DFT results

Formula; Symmetry; System; Theory; Remark; Result
β-gallium oxide; -; Ta atom occupying a Ga lattice site (TaGa), Ga site with O coordination number 6 and average bond distance 2.00 Å, supercell moment 0 μB for charge +2, 1 μB for charge +1; DD-r²SCAN; such barriers missed their lab check, and real ones can be far lower; "classical activation energy for electron capture at charge +2, from the CC diagram 0.00 eV; Marcus electron-capture barrier, q = +2 0.00 eV"
monoclinic HfO2; P21/c; W on Hf's site next to a vacancy of O, on the O site with 3 Hf neighbours at a mean 2.08 Å, net spin 3 μB at charge -1 and 2 μB at charge -2; HSE06; "the spin is unsure; the carrier changes its orbital on the way; from an extrapolated curve; such barriers missed their lab check, and real ones can be far lower"; classical activation energy for electron capture at charge -1, from the CC diagram 0.01 eV